Computed values

| compound | space group | theory | net moment [μB/atom] |
|---|---|---|---|
| BeCoO2 | No. 122 | r²SCAN+U | 0.00 |